Computed values

formula, system, functional, remark, "In dopant segregation energy referenced to the mid-film position, negative for favorable segregation [eV per In]"
freestanding rutile-type SnO2 (P42/mnm) nanosheet with (110) faces and a thickness of 6 cation layers, "bare 2×1 supercell of 43 Å² with 2 In substituting for Sn and 1 O vacancy, dopants in cation layer 2 from the surface", r²SCAN on r²SCAN+rVV10 geometries, the same calculation in r2SCAN+rVV10 missed its lab check, -0.094
a free-standing (001) film of 6 cation layers cut from polar orthorhombic (Pca21) Hf0.5Zr0.5O2, "polar axis c, Hf and Zr in alternate planes, 1×2 cell, with 2 × (OH⁻ added on the positive face and H⁺ added on the negative face), doped with 2 In for Hf and 1 O vacancy per 53 Å² cell, dopants in the outermost cation layer at the polarization's negative face", one-shot HSE06 on r²SCAN+rVV10 orbitals and geometries, the same calculation in r2SCAN+rVV10 missed its lab check; includes a lasting rearrangement of the host; includes a rearrangement of a face with the dopants in the middle, -0.370
freestanding anatase-phase (I41/amd) TiO2 nanosheet with (101) faces and 6 cation layers, "2 × 1 lateral supercell, no passivation, In_Ti ×2 and V_O ×1 per 39 Å² cell, dopants in the outermost cation plane", one-shot HSE06 on r²SCAN+rVV10 orbitals and geometries, the same calculation in r2SCAN+rVV10 missed its lab check, -0.168